Computed values

HSE06 run on ordered Sc0.25In0.5Ga0.25N (Pmm2, orthorhombic) finished: computed E_g^dir = 1.491 eV
PBEsol run on Cu3PTe4 (P-43m, cubic) (remark: metallic, and in good metals electrons carry most of the heat; the lattice part leaves out scattering by electrons, so may be too high) finished: lowest Γ-point phonon frequency excluding acoustic modes (imaginary reported as negative) = 49.74 cm^-1, mean phonon thermal conductivity κ_ph at a temperature of 300 K = 6.516 W/(m K), isotropic average of the lattice thermal conductivity tensor at 300 K in the absence of isotopic disorder = 6.628 W/(m K)